| compound | case | functional | remark | Hf 4f7/2 binding energy shift relative to the substrate peak [eV] | Hf 4f7/2 BE shift from the substrate line (initial-state part only) [eV] | final-state component of the Hf 4f7/2 CLS (referenced to the substrate line) [eV] |
|---|---|---|---|---|---|---|
| aminated monoclinic HfO2(001) (bridging NH2: 3.8 nm⁻², bridging OH: 3.8 nm⁻²) | surface Hf atom (bonded to 5 O and N; 1.3 Å below the surface's top heavy atom; one of 4 alike) | r2SCAN ΔSCF on r2SCAN+rVV10 geometries | its lab check passed, but had no case like this; the surface is metastable, as it has a lower form; less sure for a transition metal in a compound | -0.20 | -0.40 | 0.20 |